Calculated properties

Calculations on SrHf(BO3)2 (R-3) with r²SCAN yield a mass per unit volume of 5.25 g/cm3, a ΔE vs. competing phases of -14 meV per atom and a cohesive energy per atom of 6.96 eV per atom.

Calculations on monoclinic Sc3IrSi3 (C2/m) with r²SCAN yield an E_form of -1.0 eV per atom.

With HSE, we obtain for ilmenite-type CuVO3 (R-3) a computed band-gap energy of 1.4 eV.

With r²SCAN, we obtain for rhombohedral Fe8Ir (R-3) a bulk modulus B_0 of 188 GPa.

With HSE, we obtain for monoclinic Ag5BiO4 (P21/c) an E_form of -0.3 eV per atom.

With Boltzmann equation in the hybrid HSE06, we obtain for orthorhombic Cr2SiO4 (chromous orthosilicate) (Fddd) (temperature: 300) a mean ratio of phonon linewidth to phonon frequency at 300 K from the Boltzmann equation with HSE06 force constants of 1.35 %.

With r²SCAN, we obtain for rhombohedral Li3Cu2Al3 (R3m) an average volume per atom of 13 Å3/atom.

Calculations on ZrPdSb (Pnma) with GGA-PBEsol yield a magnetic moment per atom of 0.0 μB/atom.

With r²SCAN, we obtain for orthorhombic Nd2Co5B4 (Fmmm) (remark: 4f moments left out) a largest atom-resolved magnetic moment of 0.80 Bohr magnetons, a μ_0M of 0.06 T, an abs(P(E_F)) of 46 % and a magnetic energy difference ΔE = E_other − E_FM (lowest-energy other order) of 14 meV per magnetic atom.

With strained cells' stresses (r²SCAN), we obtain for InAlSb2 (I-42d) a longitudinal modulus used as AMSET input of 86 GPa.

With r²SCAN+D4, we obtain for triclinic GaS2 (P-1) a magnetic moment per atom of 0.0 μB/atom.

Calculations on tetragonal AlTa2O6 (P42/mnm) with r²SCAN0 yield an average volume per atom of 11 Å3/atom.